First-principles data

PBEsol on HSE06 geometries predicts that an O vacancy with added H (charge +1; 1.3 Å into the amorphous SiO2 from the interface; nearest its centre are H at 0.0 Å, O at 1.0 Å and O at 1.5 Å) in a stack of amorphous SiO2 on amorphous InGaZnO4 (remark: atoms' shifts narrowly missed their lab check; one small model of the interface; includes a wider rearrangement of the stack; atoms move off their sites; the passivant doesn't stay bonded at the defect; a lower structure may be missing) has a defect-induced O 1s core-level binding-energy shift without final-state effects, for an individual atom 1.0 Å from the defect centre of 0.79 eV, a defect-induced O 1s core-level binding-energy shift without final-state effects, for an individual atom 1.5 Å from the defect centre of 0.05 eV, a defect-induced Si 2p core-level binding-energy shift without final-state effects, for an individual atom 2.3 Å from the defect centre of 0.26 eV, a defect-induced O 1s core-level binding-energy shift without final-state effects, for an individual atom 2.6 Å from the defect centre of -0.36 eV, a defect-induced Si 2p core-level binding-energy shift without final-state effects, for an individual atom 2.9 Å from the defect centre of -0.44 eV and a defect-induced initial-state In 3d binding-energy shift for one atom 2.9 Å from the defect center (3rd highest value among 3 site types at that distance) of 0.10 eV.